Simulation summary

* (11-20)-oriented ordered Mg0.5Cd0.5Se surface (space group P3m1), d_slab = 8.5 Å: PBEsol electron affinity 4.01 eV
* diamond cubic Si (space group Fd-3m), (001) surface, 8.2 Å film, hydrogen-capped: r2SCAN electron affinity 3.60 eV